| Compound | System | Functional | Shortest Pd–H interatomic distance [Å] |
|---|---|---|---|
| one Pd atom on free-standing graphene with a four-atom hole (one C and its three neighbours) whose 6 rim atoms each carry one H | at the transition state for passing through | r²SCAN+rVV10 | 2.02 |